Calculated properties

With DFT-r2SCAN, we obtain for Ru substituting for Sr in cubic perovskite SrFeO3 [Pm-3m] (1 in 8) (remark: doubtful) an energy of substitution of 7.02 eV.
Calculations on Se on the Te site (Se_{Te}) (site 1 of 2) in mitrofanovite Pt3Te4 (1 in 16) with DFT-r2SCAN yield an energy of substitution of 0.10 eV.
Calculations on Se on the O site (Se_{O}) (site 3 of 3) in brownmillerite Ca2Al2O5 (1 in 20) with SevenNet-l3i5 (machine-learned potential) yield an energy of substitution of 4.65 eV.
With DFT-HSE06, we obtain for As on the Sc site (As_{Sc}) in Sc4C3 [I-43d, no. 220] (1 in 16) an energy of substitution of 2.84 eV.
With MACE-MPA-0 (machine-learned potential), we obtain for Mo on the Cd site (Mo_{Cd}) in chalcopyrite CdSnP2 (1 in 8) an energy of substitution of 1.13 eV.
With HSE06+D3(BJ), we obtain for P on the S site (P_{S}) (site 3 of 3) in ZrSn2S3Se3 [P3m1, no. 156] (1 in 12) (remark: doubtful: it includes the strain energy of another functional's geometry) an energy of substitution of 2.28 eV.
Calculations on W on the Mo site (W_{Mo}) in Zr6MoAg [C2/m, no. 12] (1 in 4) with DFT-HSE06 yield an energy of substitution of 0.52 eV.
With PET-MAD-S 1.6 (machine-learned potential), we obtain for In on the Pt site (In_{Pt}) (site 1 of 2) in SnPt3Se8 [P-3m1, no. 164] (1 in 9) (remark: doubtful: it includes the strain energy of another functional's geometry) an energy of substitution of 0.08 eV.
With DFT-r2SCAN, we obtain for Cu on the Co site (Cu_{Co}) in Mn7Co [Fm-3m, no. 225] (1 in 4) (remark: doubtful: it includes the strain energy of another functional's geometry) an energy of substitution of 0.60 eV.
With r²SCAN+D3(BJ), we obtain for As substituting for Se in TaMoS3Se [R3m] (1 in 4) an energy of substitution of 1.55 eV.
With DFT-r2SCAN, we obtain for Sc on the Hf site (Sc_{Hf}) in Hf2TaNbGe2 [Immm, no. 71] (1 in 10) an energy of substitution of 0.01 eV.
Calculations on Li on the Pt site (Li_{Pt}) in Cu3Au-type MnPt3 (1 in 24) with DFT-HSE06 (remark: doubtful: it includes the strain energy of another functional's geometry) yield an energy of substitution of -0.19 eV.
With rVV10, we obtain for Lu on the Hf site (Lu_{Hf}) in HfZr2S4Se2 [P3m1, no. 156] (1 in 4) (remark: doubtful) an energy of substitution of 0.04 eV.
With DFT-r2SCAN, we obtain for Te on the Se site (Te_{Se}) in ZnAl2Se4 [I41/amd, no. 141] (1 in 32) (remark: doubtful: it includes the strain energy of another functional's geometry) an energy of substitution of 1.06 eV.
With DFT-PBEsol, we obtain for Hf on the Ta site (Hf_{Ta}) in CrB-type TaB (1 in 14) an energy of substitution of 0.04 eV.
With DFT-HSE06, we obtain for Ag on the In site (Ag_{In}) in ε-In2S3 (1 in 16) an energy of substitution of 3.30 eV.